Computed values

When rubidium potassium zinc oxide (RbK₃ZnO₃) (P1) is calculated with DFT (PBEsol), the total magnetic moment per atom is 0.00 Bohr magnetons per atom. We ran r2SCAN meta-GGA on RbBaLaWO₆ (F4̄3m) and found that its total magnetic moment per atom is 0.00 Bohr magnetons per atom. When Ga₃AsTe₃ (Cm) is calculated with r2SCAN+rVV10, the total magnetic moment per atom is 0.00 Bohr magnetons per atom. We ran r2SCAN+rVV10 on HBO2 (P41) and found that its total magnetic moment per atom is 0.00 Bohr magnetons per atom.